crystal, space group, case, functional, remark, bond length d of the most stretched Fe–Fe pair at a shear strain of 24.5% [Å], bond length d of the most stretched Fe–Fe pair at a shear strain of 28% [Å], bond length d of the most stretched Fe–Fe pair at a shear strain of 31.5% [Å], bond length d of the most stretched Fe–Fe pair at a shear strain of 35% [Å], bond length d of the most stretched Fe–Fe pair at a shear strain of 38.5% [Å]
cubic Fe, "Im-3m, cubic", "shear plane (112), shear direction [11-1], remaining stresses zero", GGA-PBEsol, past the first instability in PBEsol, 2.689, 2.734, 2.783, 2.828, 2.854